Relaxed structures from a DFT study of interstitial O near the interface of ZrO2/SiO2 on Si(001)

They can include metastable forms and reference structures, such as a clean host or a free molecule. Learned potentials proposed many of the starting structures, and made any amorphous part.

A periodic cell (H8O261Si244Zr66, charge -2), relaxed in HSE06:
579
Lattice="10.8885 10.8885 0 -10.8885 10.8885 0 1.0815 -0.3679 38.1182" pbc="T T T"
O -7.823 8.25 -0.002
O 2.898 13.589 0.242
O -2.546 8.083 0.253
Si -1.429 9.263 0.295
O -7.929 13.577 0.294
Si 4.094 14.692 0.326
O -2.484 19.052 0.288
Si 1.644 1.76 0.351
Si 2.001 7.012 0.353
Si 4.137 9.325 0.438
Si -6.838 14.783 0.374
Si 2.08 17.902 0.39
Si -1.325 20.19 0.352
Si -3.674 6.948 0.508
Si -6.742 9.386 0.463
Si 1.684 12.534 0.499
Si -3.55 17.842 0.504
Si -1.674 3.568 0.634
Si -3.379 12.701 0.607
Si 7.578 12.661 0.609
Si -1.643 14.419 0.693
Si 0.264 8.136 1.553
Si -8.04 10.95 1.615
Si 0.318 19.002 1.588
Si 5.692 8.133 1.731
Si -2.41 10.901 1.736
Si 2.903 10.878 1.69
Si 5.727 13.621 1.696
Si -5.184 13.698 1.719
Si 0.141 2.738 1.843
Si -2.558 5.368 1.821
Si 3.007 5.462 1.78
Si -5.224 8.174 1.781
Si 8.532 10.898 1.789
Si 3.082 16.312 1.75
Si 0.161 13.584 1.908
Si -2.498 16.254 1.856
Si -1.081 6.784 3.013
Si -9.3 9.524 3.02
Si 1.552 9.496 3.034
Si 4.329 12.227 3.027
Si -6.592 12.265 2.994
Si -1.036 17.665 3.045
Si 1.56 4.141 3.101
Si 4.365 6.792 3.145
Si 7.064 9.531 3.062
Si -3.836 9.559 3.081
Si 1.608 15.009 3.099
Si -1.051 1.297 3.23
Si -3.926 4.081 3.187
Si -6.512 6.78 3.161
Si -1.088 12.145 3.23
Si -3.916 14.997 3.207
Si -2.46 8.149 4.396
Si -7.936 8.177 4.419
Si 2.946 8.173 4.421
Si -5.245 10.907 4.408
Si 5.677 10.875 4.424
Si -7.94 13.615 4.399
Si 2.972 13.596 4.411
Si -2.445 19.031 4.398
Si -2.499 2.697 4.474
Si 0.218 5.47 4.469
Si -10.589 10.818 4.519
Si 0.279 10.804 4.527
Si -2.504 13.583 4.475
Si 0.265 16.345 4.478
Si -5.212 5.442 4.564
Si -5.222 16.35 4.563
Si -1.137 4.084 5.817
Si 4.274 4.068 5.824
Si -3.805 6.818 5.832
Si 1.592 6.82 5.802
Si -6.572 9.531 5.796
Si -1.129 9.471 5.829
Si 4.311 9.527 5.8
Si -9.252 12.247 5.816
Si -3.884 12.236 5.805
Si 1.63 12.236 5.813
Si 7.022 12.229 5.808
Si 4.286 14.947 5.835
Si -1.119 14.961 5.809
Si -3.805 17.712 5.832
Si 1.607 17.716 5.812
Si -1.119 20.374 5.818
Si -2.504 10.868 7.14
Si 8.397 10.868 7.146
Si 0.238 2.712 7.162
Si -2.478 5.436 7.204
Si 2.932 5.452 7.163
Si 0.232 8.134 7.194
Si -5.2 8.174 7.168
Si 5.688 8.175 7.172
Si -7.912 10.892 7.191
Si 2.974 10.89 7.193
Si -5.231 13.603 7.164
Si 0.244 13.595 7.165
Si 5.669 13.594 7.168
Si -2.471 16.321 7.191
Si 2.944 16.342 7.167
Si 0.234 19.029 7.19
Si -1.147 1.349 8.508
Si -3.87 4.065 8.531
Si 1.582 4.099 8.521
Si -6.567 6.795 8.523
Si 4.314 6.793 8.518
Si -9.296 9.515 8.526
Si -3.837 9.531 8.533
Si 1.591 9.511 8.527
Si 7.051 9.535 8.532
Si -1.151 12.232 8.502
Si -3.869 14.955 8.523
Si 1.588 14.987 8.52
Si -1.122 6.791 8.572
Si -6.554 12.256 8.553
Si 4.336 12.253 8.554
Si -1.123 17.682 8.562
Si 2.97 2.769 9.871
Si -5.221 5.429 9.896
Si 0.228 5.424 9.92
Si 5.665 5.429 9.889
Si -7.916 8.168 9.886
Si -2.501 8.162 9.913
Si 2.97 8.164 9.888
Si 8.386 8.162 9.908
Si -5.174 10.899 9.896
Si 0.188 10.85 9.859
Si 5.714 10.898 9.901
Si 11.079 10.854 9.86
Si -2.521 13.58 9.88
Si 8.368 13.581 9.887
Si 2.976 13.658 9.871
Si 0.23 16.315 9.911
Si 1.575 1.367 11.109
Si 1.579 12.253 11.103
Si -1.189 4.072 11.232
Si 1.601 6.806 11.249
Si 7.003 6.802 11.246
Si -6.517 9.526 11.225
Si 4.37 9.52 11.227
Si -1.185 14.958 11.221
Si 1.603 17.696 11.243
Si 4.331 4.093 11.304
Si -3.883 6.801 11.254
Si -1.164 9.524 11.299
Si 9.723 9.526 11.293
Si -3.845 12.234 11.316
Si 7.042 12.236 11.32
Si 4.333 14.982 11.306
Si -7.904 10.963 12.434
Si 2.982 10.959 12.434
Si 0.181 2.64 12.47
Si 0.189 13.529 12.462
Si -2.54 5.447 12.614
Si 2.977 5.504 12.641
Si 0.234 8.156 12.613
Si -2.537 16.336 12.597
Si 2.979 16.395 12.636
Si 0.235 19.047 12.603
Si -5.193 8.172 12.659
Si 5.692 8.165 12.66
Si -2.543 10.838 12.727
Si 8.344 10.836 12.726
Si -5.198 13.605 12.688
Si 5.692 13.607 12.695
Si 1.537 4.033 13.741
Si 1.543 14.922 13.735
Si -9.21 9.593 13.768
Si 1.68 9.591 13.776
Si -1.149 6.804 13.967
Si -6.6 12.198 13.965
Si -1.092 12.201 13.957
Si 4.289 12.193 13.961
Si 9.786 12.202 13.965
Si -1.148 17.692 13.951
Si -6.627 6.922 14.074
Si 4.262 6.914 14.083
Si -3.865 15.002 14.051
Si 7.019 15 14.072
Si -3.873 9.469 14.179
Si 7.013 9.465 14.174
Si 2.623 2.511 15.105
Si 0.047 5.163 15.104
Si 2.63 13.4 15.1
Si 0.054 16.059 15.091
Si 0.566 0.172 15.183
Si -2.166 2.949 15.246
Si 0.571 11.061 15.191
Si -2.157 13.846 15.217
Si -5.033 5.769 15.348
Si 5.861 5.755 15.346
Si -7.603 8.775 15.251
Si 3.291 8.774 15.257
Si -5.779 10.394 15.26
Si 5.113 10.393 15.259
Si -2.639 7.84 15.502
Si 8.249 7.834 15.485
O 1.571 1.377 15.622
O 1.572 12.273 15.619
O -1.044 4.066 15.703
O -1.039 14.962 15.685
O -3.817 6.758 15.802
O 7.073 6.751 15.79
H 0.831 5.787 16.192
H 0.837 16.684 16.178
O 3.037 14.204 16.448
O 3.022 3.323 16.451
O -2.714 13.085 16.549
O 0.334 10.25 16.596
O 8.169 13.076 16.582
O 0.318 21.127 16.578
O 5.125 5.389 16.749
O 2.514 8.672 16.728
H -5.495 10.817 16.66
H 5.4 10.819 16.658
O 5.097 16.314 16.747
O 2.504 19.553 16.719
O -1.97 8.114 16.982
O -1.967 18.992 16.962
Si 1.307 9.378 17.58
Si 1.289 20.256 17.563
O -4.431 14.42 17.93
O 6.464 14.477 17.904
Si 2.563 3.399 18.001
O -0.864 5.948 18.035
Si -3.031 13.616 18.046
Si 2.568 14.279 17.995
O -0.853 16.823 18.014
O 1.05 4.017 18.124
Si 7.836 13.634 18.07
O 1.054 14.891 18.11
Si 5.31 4.644 18.164
Si -1.095 7.539 18.238
O 0.352 8.26 18.249
Si 5.293 15.559 18.155
Si -1.102 18.41 18.22
O 0.341 19.139 18.24
O -1.686 3.511 18.532
O -1.678 14.396 18.515
O 2.615 1.922 18.622
O 2.634 12.807 18.627
O 3.816 4.214 18.658
Si -0.408 4.528 18.693
O -8.937 10.281 18.717
O 1.973 10.282 18.74
O 3.809 15.109 18.654
Si -0.4 15.409 18.683
O -3.408 12.403 19.013
O 7.396 12.467 19.071
O -4.985 5.596 19.328
O 5.946 5.567 19.325
Si -8.869 11.66 19.572
Si 2.048 11.664 19.593
O -1.888 18.661 19.635
O -1.86 7.813 19.664
O 0.512 1.252 19.945
O -4.268 10.128 20.031
O 0.534 12.138 19.952
O 6.571 10.144 20.064
O -0.202 4.768 20.263
Si -3.377 11.47 20.32
Si 7.463 11.483 20.347
O -0.189 15.65 20.252
O -1.792 11.167 20.545
O 9.059 11.173 20.481
Si -4.565 5.239 20.856
O -7.997 11.49 20.91
O 2.917 11.516 20.936
Si -4.526 16.125 20.859
Si -0.567 1.044 21.108
O -3.119 4.589 21.118
Si -0.517 11.941 21.142
O -3.086 15.466 21.148
Si -1.711 18.918 21.235
Si -1.724 8.046 21.272
Zr -4.967 8.853 21.357
Zr 5.919 8.868 21.418
O -4.583 6.712 21.543
O 6.35 6.711 21.535
O -5.645 15.108 21.482
O 5.23 15.095 21.488
O -0.522 19.87 21.571
O 3.18 5.799 21.72
O 4.067 8.251 21.709
O -0.569 9 21.699
O -3.865 12.143 21.692
O 3.212 16.696 21.722
O 7.03 12.112 21.758
O -0.926 2.438 21.922
Zr -1.229 4.5 21.87
O -6.814 8.278 21.929
O -0.871 13.336 21.946
Zr -1.179 15.391 21.888
O -1.621 6.628 22.098
O -3.085 8.618 22.056
O 7.85 8.611 22.057
O -1.576 17.516 22.093
O 2.825 3.19 22.206
Si 3.85 4.423 22.238
O 1.517 7.761 22.22
O 2.821 14.082 22.246
O 1.488 18.588 22.232
Si 3.848 15.31 22.266
Si 2.993 7.258 22.386
O 0.15 11.213 22.426
O 10.945 11.186 22.402
Si 2.963 18.112 22.445
O -5.568 10.325 22.639
O 5.27 10.345 22.706
Zr -7.794 11.955 22.832
Zr 3.163 11.978 22.862
O 0.338 4.852 23.187
Zr 0.677 9.277 23.219
O 0.379 15.696 23.245
Zr 0.622 20.136 23.176
O -8.383 9.986 23.329
Zr -3.357 6.694 23.38
Zr 7.569 6.703 23.367
O 2.588 10.01 23.422
Zr -4.344 11.777 23.595
O -6.04 12.873 23.634
O 1.521 1.856 23.741
Zr 6.49 11.806 23.667
O 4.843 12.894 23.697
O 1.598 12.73 23.845
O 3.808 4.654 23.886
O -4.465 5.089 23.882
O 3.806 15.574 23.906
O -4.452 15.99 23.872
Zr -0.532 1.571 24.019
O -2.083 4.919 23.988
O 5.851 7.712 24.037
O -2.061 15.794 23.98
O 3.349 7.298 24.052
O -5.056 7.678 24.107
Zr -0.466 12.472 24.067
O -2.499 12.904 24.063
O 8.336 12.945 24.095
O 3.292 18.159 24.116
Zr 1.801 3.869 24.187
Zr -6.526 9.263 24.208
Zr 4.401 9.299 24.326
Zr 1.855 14.732 24.281
O 0.529 18.736 24.745
Zr -0.515 6.066 24.8
O -2.207 7.491 24.84
O 0.536 7.869 24.758
O -0.265 10.658 24.839
O 10.575 10.652 24.811
Zr -0.501 16.919 24.837
O -2.182 18.35 24.852
Zr 4.99 6.003 25.021
O -4.712 10.19 24.959
O 6.225 10.181 25.018
O -7.239 11.24 25.109
Zr -3.431 14.544 25.06
Zr 7.465 14.567 25.11
Zr 4.991 16.883 25.067
O 0.049 3.117 25.285
O 3.742 11.252 25.314
O 0.106 13.998 25.373
O 1.329 5.507 25.51
O -4.359 12.609 25.578
O 1.352 16.407 25.57
O 6.516 12.613 25.689
Zr -6.401 13.12 25.764
O 2.661 3.036 25.893
O 2.706 13.941 26.023
O -5.337 14.95 25.952
O 5.565 14.986 25.968
Zr 2.09 7.325 26.125
O -7.232 8.816 26.124
Zr 2.09 18.251 26.099
O 3.677 8.752 26.175
Zr 4.562 13.157 26.157
O -4.214 6.269 26.408
O 6.636 6.344 26.381
O 3.705 6.04 26.56
O -2.339 9.805 26.6
O 8.58 9.754 26.605
O 3.717 16.969 26.621
O -1.163 6.028 26.67
O -1.138 16.916 26.713
Zr -4.149 10.649 26.843
O 1.419 0.815 26.928
Zr -2.637 7.607 26.856
Zr 8.261 7.61 26.872
Zr -0.413 10.443 26.91
Zr 10.464 10.473 26.883
Zr 6.766 10.631 26.922
O -2.921 14.699 26.932
O -2.937 3.751 27.024
O 1.24 9.144 27.002
Zr -7.935 10.491 27.041
O 1.459 11.697 27.022
O 1.208 20.036 26.981
Zr 2.983 10.446 27.086
O -0.974 12.382 27.123
O 9.878 12.4 27.123
Zr 0.861 2.756 27.185
Zr 0.921 13.629 27.29
O -6.223 11.769 27.367
O 4.781 11.579 27.578
O -4.425 8.802 27.656
O 6.547 8.81 27.798
Zr -4.448 15.825 27.913
Zr 6.452 15.748 27.951
O 1.84 6.876 28.146
O -0.98 7.974 28.103
O -3.693 12.065 28.223
O 4.991 14.175 28.215
O 1.848 17.815 28.187
O -0.985 18.819 28.172
O 2.208 3.715 28.342
O -0.541 3.976 28.279
O 7.341 11.973 28.323
O -0.54 14.841 28.35
O -6.039 14.557 28.426
Zr -2.063 13.399 28.471
O 2.263 14.674 28.468
Zr 3.29 5.443 28.573
O -2.949 6.206 28.637
Zr 8.896 13.408 28.585
Zr 3.239 16.436 28.622
O -2.956 17.125 28.64
Zr -1.011 5.9 28.863
O 5.15 6.346 28.938
Zr -1.018 16.78 28.894
O -5.728 6.3 28.96
O -8.206 9.741 29.007
O 10.536 10.341 28.973
O -0.312 10.371 28.974
Zr 0.761 8.538 29.131
O 2.731 9.698 29.06
Zr 0.739 19.421 29.134
Zr -5.395 12.792 29.202
O 0.696 1.891 29.44
Zr 5.666 12.629 29.398
O -3.631 14.443 29.429
Zr -5.115 8.282 29.504
O 0.9 12.784 29.519
Zr 5.842 8.183 29.634
O 7.231 14.313 29.56
O -5.526 10.463 29.663
O -7.29 12.392 29.845
O 5.5 10.459 29.926
O 3.742 12.373 30.044
O 0.067 6.968 30.218
Zr 2.178 2.948 30.279
O -1.695 12.744 30.314
O 0.098 17.812 30.256
O 2.685 5.063 30.389
Zr 2.353 13.828 30.386
O 9.14 12.73 30.479
O 2.991 15.957 30.521
O -3.552 8.351 30.567
Zr -7.251 10.404 30.63
Zr 3.656 10.328 30.686
Zr 10.767 11.34 30.732
Zr -0.06 11.401 30.739
O -1.468 4.609 30.856
O 7.254 7.907 30.876
O 4.399 8.408 30.988
O -6.468 8.505 31.005
O 0.74 9.395 31.024
O 0.761 20.223 31.029
O -1.421 15.499 31.092
O -5.131 13.362 31.181
O 5.798 13.411 31.428
Zr -3.11 14.196 31.461
Zr 7.849 14.074 31.618
O 1.748 0.842 31.717
O 0.912 3.673 31.745
O 1.898 11.782 31.798
O 1.065 14.664 31.77
O 3.364 3.286 32.08
Si -0.423 4.503 32.078
Si -3.246 8.497 32.154
Si -0.306 15.39 32.247
O -3.825 4.926 32.292
Zr 0.184 7.91 32.345
O 9.695 10.789 32.348
O 3.474 14.25 32.307
O 2.181 7.29 32.401
O -1.825 7.878 32.416
Si 7.602 8.161 32.437
O -1.076 11.053 32.445
Si -6.187 13.359 32.436
O -3.939 15.685 32.42
O 2.413 18.118 32.414
Zr 0.22 18.798 32.394
Zr 2.437 5.224 32.547
O -6.719 11.792 32.48
O -3.483 10.024 32.614
Zr 2.534 16.1 32.631
O -1.746 18.673 32.609
O 0.157 5.838 32.724
O 4.282 5.931 32.664
O 3.179 9.805 32.747
O -3.077 12.704 32.689
Si 4.8 13.457 32.721
O 7.302 9.727 32.753
O 7.708 12.448 32.791
O 0.362 16.75 32.81
O -4.454 7.626 32.913
O -7.872 9.79 32.868
Si -8.229 11.359 33.032
O 4.247 11.963 33.036
Zr 4.003 7.782 33.074
Zr -6.821 8.001 33.098
Si 8.293 10.985 33.123
Si -2.529 11.261 33.123
Si 2.734 11.307 33.134
O 4.717 16.832 33.081
O -1.192 3.576 33.224
Si -4.534 5.966 33.266
O 6.482 7.282 33.338
O -0.822 14.479 33.486
Si 6.666 5.63 33.767
O -5.58 13.718 33.813
O 0.198 8.779 34.138
O 5.466 14.134 34.052
O 0.442 19.718 34.16
O 2.201 1.07 34.411
O 2.238 5.259 34.523
O 2.023 11.53 34.537
O -2.785 16.561 34.519
O 2.479 16.177 34.6
O -3.744 5.9 34.696
O -2.68 11.26 34.742
O 5.647 4.999 34.827
O 8.373 10.909 34.757
Si -0.861 3.471 34.874
O 3.39 7.566 34.968
O 3.655 18.504 35.001
Si -0.52 14.363 35.093
O 0.68 2.998 35.207
O -1.3 4.923 35.433
O 8.911 13.36 35.449
O 0.949 13.711 35.41
Si -5.62 14.338 35.405
O 3.566 3.027 35.548
O -1.674 7.489 35.472
Si 2.158 2.254 35.554
Si 2.373 6.453 35.587
Si -0.186 8.179 35.571
O 3.661 13.222 35.599
Si 5.241 13.595 35.586
Si 2.647 17.391 35.646
O -1.285 18.402 35.607
Si 0.13 19.186 35.644
Si -2.434 6.075 35.654
O 6.352 12.414 35.719
Si 2.146 12.652 35.705
O -1.708 13.483 35.683
O -0.63 15.842 35.742
Si 7.956 12.093 35.762
Si -2.964 12.463 35.801
O -4.368 13.216 35.764
Si -1.861 16.912 35.762
O 0.902 7.053 35.938
O 1.268 18.125 36.041
O -0.137 9.25 36.827
O 5.523 14.601 36.845
O 0.082 20.239 36.911
O 2.029 1.439 36.978
O 5.363 4.051 37.015
O 2.794 5.893 37.068
O 3.043 16.742 37.089
O -2.723 16.837 37.143
O -3.026 5.983 37.171
O 2.035 11.937 37.157
O 8.279 11.645 37.272
O -2.772 11.779 37.265
H -0.136 3.616 37.412
H -4.996 9.576 37.376
H 5.843 9.563 37.352
H 0.003 14.482 37.526
O 4.121 7.844 38.086
